{"compound": "nitrogen vacancy near the Al₂SiO₅/GaN(0001) interface", "system": "GaN side of interface 2, the N-face (0001̄) of GaN facing Al₂SiO₅, 0.8 Å in, 3 Ga and 1 Si neighbours", "method": "HSE06 hybrid DFT", "remark": "one site in one model; this method missed its lab check", "A_iso(69Ga) of the atom with the highest spin population, q = -2 [MHz]": 1567.0}